DFT results

trigonal C12Se2Y3 (P-3m1, trigonal) by rev-vdW-DF2 => net magnetization 0.00 μ_B/atom
MgHfAuB3 (P-3m1) by r²SCAN => shear modulus 105 GPa, elastic modulus 258 GPa
rhombohedral CHf2N3Ta2 (R-3m, rhombohedral) by r²SCAN => density 14.24 g/cm3, cohesion energy 7.71 eV/atom, total density of states (TDOS) at EF 0.29 per eV per atom
monoclinic CNTa4 (C2/m, monoclinic) by r²SCAN => compression modulus 281 GPa
trigonal B22P3S3Se (P-3m1, trigonal) by HSE06 => calculated minimum direct energy gap 3.89 eV
SrAg2Sn2 (I4/mmm) by r²SCAN => net magnetization 0.00 μ_B/atom
tetragonal Mg3P2Pd (P-4m2, tetragonal), (100) facet by r²SCAN => valence band maximum below the vacuum level 3.11 eV
monoclinic CsSiTe4TlZn (C2/c, monoclinic) by HSE06 => mean atomic volume 38.8 Å3/atom
trigonal GeO14W6 (P3, trigonal) by r2SCAN+U => net magnetization 0.00 μ_B/atom
Ga2Al3SI9 (P1) by r²SCAN => density 3.48 g/cm3, signed distance to the hull of all other phases (positive above) 18 meV atom⁻¹, cohesion energy 2.76 eV/atom
monoclinic AlBa3GeLaO8 (P21/m, monoclinic) by r²SCAN => shear modulus 27 GPa, elastic modulus 74 GPa
rhombohedral InNb8Sb (R-3m, rhombohedral), (11-20) facet by r²SCAN => surface formation energy 1.91 J/m²
monoclinic Co3Mn7O11 (P21, monoclinic), temperature: 300 by Boltzmann equation in PET-OMat, on a structure that the potential relaxed and DFT didn't => phonon mean free path at 50% cumulative lattice thermal conductivity at 300 K (BTE, machine-learning potential) 20.5 nm, κph(300 K) along a from Boltzmann transport with a machine-learned force field 2.13 W m-1 K-1, b-axis lattice thermal conductivity at 300 K (machine-learned interatomic potential, phonon BTE) 3.17 W m-1 K-1, lattice thermal conductivity along the c axis at 300 K (BTE, MLIP) 2.73 W m-1 K-1
orthorhombic ordered SnTe0.2S0.8 (Cmc21, orthorhombic), temperature: 600, bands: hse06, carriers: holes, doping: 19 by strained cells' stresses (r2SCAN+rVV10) => longitudinal modulus used as AMSET input 52 GPa
monoclinic Ba2InNpS6 (P21/c, monoclinic) by r²SCAN => mean atomic volume 26.4 Å3/atom
cubic SbSe7Sr2Y6 (Fm-3m, cubic) by PBEsol => ΔHf -1.80 eV/atom